Simulation summary

Q: What does HISS give for near-interface oxygen vacancy in a-HfO2/a-Al2O3 (in the amorphous HfO2, 1.9 Å away from interface 1) (remark: one site in one model; a metastable level in HSE06; the glass itself may hold the carrier; the defect moves or rebonds away from this site; a lower structure may be missing; the same calculation in HSE06 missed its lab check)?
A: The transition level above valence band of amorphous HfO2 (+2/+1) is 6.25 eV.

Task: estimate the TASK result for V_O–2H complex near the interface of a-HfO2 on a-SiO2 (in the amorphous HfO2, 2.7 Å away from interface 1) (remark: one site in one model; the glass itself may hold the carrier; the same calculation in HSE06 missed its lab check).
Answer: transition level above valence band of amorphous HfO2 (0/-2) 4.47 eV